## Hg2Mg2Se3Te (P-4m2), -0.8% biaxial strain in the (100) plane
r²SCAN results
lowest ω_opt(Γ) (< 0 if imaginary): 11.11 cm-1

## Ga2MgSe2Te2 (P1, no. 1)
GGA-PBEsol results
lowest ω_opt(Γ) (< 0 if imaginary): 61.98 cm-1
average high-frequency dielectric constant: 8.130
mean long-wavelength refractive index: 2.851

## rock-salt InSe (Fm-3m), +1.5% biaxial strain in the (001) plane
GGA-PBEsol results
lowest ω_opt(Γ) (< 0 if imaginary): 80.52 cm-1

## Sn3HfO8 (P-4m2, no. 115), -1.5% uniaxial deformation along [001]
r²SCAN results
lowest ω_opt(Γ) (< 0 if imaginary): 45.24 cm-1
average high-frequency dielectric constant: 3.778
mean long-wavelength refractive index: 1.944
n_e − n_o: 0.021